First-principles data

Task: estimate the r2SCAN+U result for orthorhombic Cd₃MnO₄ [#65].
Answer: heat of formation -1.5 eV atom⁻¹

Task: estimate the r2SCAN result for cubic Sc₈N₇ [#212].
Answer: heat of formation -2.1 eV atom⁻¹

Task: estimate the r2SCAN+rVV10 result for orthorhombic Li₄Tl(CN₂)₂(NH₂) [#35].
Answer: heat of formation -0.6 eV atom⁻¹

Task: estimate the r2SCAN result for tetragonal ordered In₀.₂₅Al₀.₇₅Sb [#121].
Answer: heat of formation -0.3 eV atom⁻¹

Q: What does r2SCAN give for orthorhombic Ti₂Nb₃Co₄CuGe₅ [#62]?
A: The heat of formation is -0.5 eV atom⁻¹.

Task: estimate the r2SCAN+U result for rhombohedral NiMnCr₂O₆ [#146].
Answer: heat of formation -2.0 eV atom⁻¹

Task: estimate the r2SCAN result for ScAlCTe [P41].
Answer: heat of formation -0.5 eV atom⁻¹

Task: estimate the r2SCAN result for rhombohedral LaInSn₃Se₅ [#160].
Answer: heat of formation -0.9 eV atom⁻¹

Q: What does r2SCAN give for Li2MoSiN4 [I-4]?
A: The heat of formation is -0.9 eV atom⁻¹.

Q: What does r2SCAN give for SrCaTi2O6 [R3]?
A: The heat of formation is -3.4 eV atom⁻¹.

Q: What does r2SCAN+rVV10 give for cubic In₂Ge₂O₆F [#227]?
A: The heat of formation is -1.8 eV atom⁻¹.

Task: estimate the PBEsol result for tetragonal Cs₂LiCu₅Se₆ [#134].
Answer: heat of formation -0.5 eV atom⁻¹

Task: estimate the r2SCAN result for tetragonal PmCu₂BS₄ [#121].
Answer: heat of formation -1.0 eV atom⁻¹

Q: What does HSE06 give for monoclinic Zr₄TaN₇ [#12]?
A: The heat of formation is -1.5 eV atom⁻¹.

Q: What does r2SCAN+rVV10 give for monoclinic (SF₃)(BF₄) [#11]?
A: The heat of formation is -2.4 eV atom⁻¹.
In the lab, (SF3)(BF4) (phase not stated) shows a formation enthalpy of -2025 kJ/mol (298 K).

Q: What does r2SCAN give for monoclinic ordered Hg₁.₅Zn₀.₅AsBr [#7]?
A: The heat of formation is -0.4 eV atom⁻¹.

Q: What does r2SCANh give for triclinic Cu₄B₉Se₉ [#2]?
A: The heat of formation is -0.2 eV atom⁻¹.

Q: What does r2SCAN give for hexagonal V₂BeC₂ [#194]?
A: The heat of formation is -0.4 eV atom⁻¹.

Task: estimate the r2SCAN result for tetragonal Pb₉Mn₃O₁₆ [#118].
Answer: heat of formation -1.5 eV atom⁻¹

Task: estimate the r2SCANh result for cubic In₂Po₂O₇ [#227].
Answer: heat of formation -1.3 eV atom⁻¹

Task: estimate the r2SCAN+U result for rutile CrO₂ [#136].
Answer: heat of formation -2.1 eV atom⁻¹
In the lab, it shows a formation enthalpy of -582 kJ/mol, or -2.01 eV/atom (298 K).

Task: estimate the r2SCAN+U result for monoclinic LiYVWO₆ [#4].
Answer: heat of formation -2.8 eV atom⁻¹

Task: estimate the r2SCAN+rVV10 result for orthorhombic Ta₃W₄Si₁₄ [#21] (no spin).
Answer: heat of formation -0.4 eV atom⁻¹

Task: estimate the r2SCAN result for hexagonal WRe₆Ru [#187].
Answer: heat of formation 0.1 eV atom⁻¹